Simulation summary

r2SCAN meta-GGA predicts that Al₅GaO₉ (space group P3c1, No. 158) has a net magnetic moment of 0.00 μB per atom.
r2SCAN meta-GGA predicts that Ta₁₆Al₇FeO₄₈ (space group Cmmm, No. 65) has a net magnetic moment of 0.01 μB per atom.
r2SCAN+U+rVV10 gives Ni₂Mg₅CaO₈ (space group I4/mmm, No. 139) a net magnetic moment of 0.00 μB per atom.
r2SCAN meta-GGA predicts that K4F3 (space group R-3m) has a net magnetic moment of 0.00 μB per atom.
r2SCAN meta-GGA gives CaCs₂Cl₄ (space group I4/mmm, No. 139) a net magnetic moment of 0.00 μB per atom.
HSE06 hybrid DFT predicts that Ta₄ZnMgO₁₂ (space group Cmmm, No. 65) has a net magnetic moment of 0.00 μB per atom.
r2SCAN meta-GGA predicts that ZnCo₂ (space group Cmcm, No. 63) has a net magnetic moment of 1.15 μB per atom.
r2SCAN meta-GGA gives PtCo₂Ge₄As₂ (space group P2₁/c, No. 14) (remark: the magnetic order is undecided) a net magnetic moment of 0.00 μB per atom.
r2SCAN meta-GGA predicts that Ru₃₁Ti₁₇Ge₁₆ (space group I4̄3m, No. 217) has a net magnetic moment of 0.00 μB per atom.
r2SCAN+rVV10 predicts that La₂KPTe₂ (space group P3̄m1, No. 164) has a net magnetic moment of 0.00 μB per atom.
r2SCAN meta-GGA gives Os₃TiSi₂ (space group P3̄m1, No. 164) a net magnetic moment of 0.00 μB per atom.
r2SCAN meta-GGA gives Fe₃Mn₂GeSi₂ (space group Cmcm, No. 63) a net magnetic moment of 1.52 μB per atom.
r2SCAN+rVV10 predicts that Mo₁₂Zr₆O₄₇Te (space group Cm, No. 8) has a net magnetic moment of 0.00 μB per atom.
r2SCAN meta-GGA predicts that Ge₂TaMoN₅ (space group P6̄m2, No. 187) has a net magnetic moment of 0.00 μB per atom.
r2SCAN meta-GGA gives In₂Mo₆Ta₂Zr₄Mg₄C₉ (space group C2/m, No. 12) a net magnetic moment of 0.00 μB per atom.
r2SCAN meta-GGA gives GaZn₄Ba₄Li₄K₃F₂₄ (space group R3m, No. 160) a net magnetic moment of 0.00 μB per atom.
r2SCAN meta-GGA gives Cu6AuGa3Al4O14 (space group R3) a net magnetic moment of 0.00 μB per atom.
r2SCAN+rVV10 predicts that Hf₂Y₃CsO₉ (space group R3̄m, No. 166) has a net magnetic moment of 0.00 μB per atom.
HSE06 hybrid DFT predicts that monoclinic ZrLi₂O₃ (space group C2/c, No. 15) has a net magnetic moment of 0.00 μB per atom.
r2SCAN+rVV10 gives tetragonal CdCu₂GeSe₄ a net magnetic moment of 0.00 μB per atom.
GGA-PBEsol gives Sn₇Co₃Fe₆Ge₂ (space group P6/mmm, No. 191) a net magnetic moment of 0.00 μB per atom.
r2SCAN+rVV10 predicts that In₄As₃P (space group P4̄3m, No. 215) has a net magnetic moment of 0.00 μB per atom.
r2SCAN meta-GGA predicts that Zn₇HgMg₂₄O₃₂ (space group P4/mmm, No. 123) has a net magnetic moment of 0.00 μB per atom.
r2SCAN meta-GGA gives Au₁₁Cu₂K₃ (space group Immm, No. 71) a net magnetic moment of 0.00 μB per atom.
r2SCAN meta-GGA gives Hf₆Sr₂N₉ (space group P3̄1m, No. 162) a net magnetic moment of 0.00 μB per atom.
r2SCAN meta-GGA predicts that ZnPtSr (space group P6₃/mmc, No. 194) has a net magnetic moment of 0.00 μB per atom.
HSE06 hybrid DFT gives GeSi₃HBr (space group P2₁/m, No. 11) a net magnetic moment of 0.00 μB per atom.
HSEsol predicts that ZnGeO₃ (space group C2/c, No. 15) has a net magnetic moment of 0.00 μB per atom.
r2SCAN+rVV10 predicts that GaRh₄GeAs₂ (space group Pm, No. 6) has a net magnetic moment of 0.00 μB per atom.
r2SCAN meta-GGA predicts that Tc₂Nb₂Sc (space group R3̄m, No. 166) has a net magnetic moment of 0.00 μB per atom.
r2SCANh predicts that Nb₁₆NiBa₇O₄₈ (space group P1, No. 1) has a net magnetic moment of 0.03 μB per atom.
r2SCAN+rVV10 gives HgCu₂GeTe₄ (space group P2₁/m, No. 11) a net magnetic moment of 0.00 μB per atom.